MnBiO2F2 (space group C2/c) | PBE+U | ΔE_f -2.29 eV atom⁻¹
cubic WLiO3 (space group Pm-3m) | r²SCAN+D3(BJ) | ΔE_f -2.21 eV atom⁻¹
PtSTe (space group P-6m2) | DFT-r2SCAN (remark: doubtful: it includes the strain energy of another functional's geometry) | ΔE_f 0.06 eV atom⁻¹
TiTaCoAl5 (space group P4/mmm) | DFT (LDA) | ΔE_f -0.25 eV atom⁻¹
WZrS4 (space group P-3m1) | r²SCAN+D3(BJ) | ΔE_f -1.23 eV atom⁻¹
TlAuCl4 (space group C2/m) | rVV10 (remark: doubtful: it includes the strain energy of another functional's geometry) | ΔE_f -0.54 eV atom⁻¹
EuSi2 (space group P4132) | MACE-MPA-0 (machine-learned potential) | ΔE_f -0.41 eV atom⁻¹
PbZrBa2O6 (space group Fm-3m) | DFT-PBE | ΔE_f -2.49 eV atom⁻¹
CrMn3SiO7 (space group P63) | PBE+U | ΔE_f -2.35 eV atom⁻¹
GaYN2 (space group I41/amd) | RPBE (remark: doubtful: it includes the strain energy of another functional's geometry) | ΔE_f -0.59 eV atom⁻¹
Ti2RhRu (space group P4/mmm) | DFT-r2SCAN (remark: doubtful: it includes the strain energy of another functional's geometry) | ΔE_f -0.81 eV atom⁻¹
Co4WNb (space group F-43m) | AM05 (remark: doubtful: it includes the strain energy of another functional's geometry) | ΔE_f -0.13 eV atom⁻¹
Hg6S5Se (space group P3m1) | DFT-PBEsol | ΔE_f -0.17 eV atom⁻¹
ZnGaInO4 (space group R3m) | DFT-PBE | ΔE_f -1.63 eV atom⁻¹
rock-salt ScN | DFT-PBEsol | ΔE_f -2.08 eV atom⁻¹ [measured: formation enthalpy -1.474 eV/atom (single crystal, 298 K)]
HfMoCN (space group P3m1) | DFT-PBE | ΔE_f -0.68 eV atom⁻¹
InSbTe3 (space group Cc) | DFT-PBE | ΔE_f -0.13 eV atom⁻¹
TiHfSe4 (space group Cmmm) | PET-OMat-S (machine-learned potential) | ΔE_f -1.06 eV atom⁻¹
LuMn2Sb2 (space group P-3m1) | DFT-r2SCAN (remark: doubtful: it includes the strain energy of another functional's geometry) | ΔE_f -0.46 eV atom⁻¹
Bi2SbTe3 (space group P-3m1) | DFT-PBEsol | ΔE_f -0.06 eV atom⁻¹
GeTiO3 (space group Pm-3m) | DFT-PBEsol | ΔE_f -2.08 eV atom⁻¹
PbNa4O3 (space group Cc) | DFT (LDA) | ΔE_f -1.41 eV atom⁻¹
GeBiInTe4 (space group P2) | DFT-PBE | ΔE_f -0.12 eV atom⁻¹
Ge2BiSc3Te8 (space group Pm) | DFT-PBEsol | ΔE_f -0.45 eV atom⁻¹
Ta2CaBa3O9 (space group P63/mmc) | MACE-MPA-0 (machine-learned potential) | ΔE_f -3.18 eV atom⁻¹
Al2Ga3InAs6 (space group Cm) | PET-MAD-S 1.6 (machine-learned potential) | ΔE_f -0.47 eV atom⁻¹
CsCl-type HgLa (space group Pm-3m) | MACE-MPA-0 (machine-learned potential) | ΔE_f -0.51 eV atom⁻¹
Pb2TiZrO6 (space group P4/mmm) | rSCAN (remark: doubtful: it includes the strain energy of another functional's geometry) | ΔE_f -2.65 eV atom⁻¹
B2NP (space group Cm) | SevenNet-0+D3(BJ) (machine-learned potential) | ΔE_f -0.49 eV atom⁻¹
GaInP2 (space group P3m1) | DFT-PBEsol | ΔE_f -0.26 eV atom⁻¹
SbBr4 (space group Cmmm) | PBE+D3(BJ) | ΔE_f -0.68 eV atom⁻¹
PtVSe4 (space group C2/m) | optB88-vdW (remark: doubtful: it includes the strain energy of another functional's geometry) | ΔE_f -0.45 eV atom⁻¹